We ran PBE+D3(BJ) on InGaS2 (P-6m2) (+3% biaxial strain in the (0001) plane) and found that its (0001) out-of-plane strain is -1.841 %.
When S1 Se3 W2 (Cm) (+3% biaxial strain in the (100) plane, other dimensions held) is calculated with GFN1-xTB (tight binding), the harmonic average of the effective mass of holes over crystal directions is 0.618 mₑ, the strain energy per atom is 20.98 meV per atom and the average in-plane stress (σxx + σyy)/2 (tensile > 0) is 5.800 GPa.